PbMn<sub>4</sub>Se<sub>2</sub>Te<sub>3</sub> (I-4m2, No. 119); PET-OMat-S (machine-learned potential); volume per atom 32 Å³/atom
Ta<sub>8</sub>Ru<sub>3</sub>Cu (P4/mmm, No. 123); MACE-MPA-0 (machine-learned potential); E<sub>f</sub> -0.2 eV atom⁻¹
V<sub>2</sub>TeSe<sub>6</sub> (P-31m, No. 162); PBEsol+DMFT; largest long-lived d-shell local moment in the paramagnetic state 1.465 Bohr magnetons; max. instantaneous d moment 2.167 Bohr magnetons; mass enhancement m*/m 2.567
Cr<sub>2</sub>Al (P-3m1, No. 164), 120° spiral magnetic order; DFT-PBEsol; max. atomic spin moment m<sub>s</sub> 0.000 Bohr magnetons; energy relative to the ferromagnetically initialized state 0.003 meV per Cr atom; density of electronic states g(E) within roughly 0.4 eV on either side of the Fermi level 0.637 states/eV per atom; vs expt.: Cr2Al (I4/mmm): ordered moment 0.95 μB (for Cr)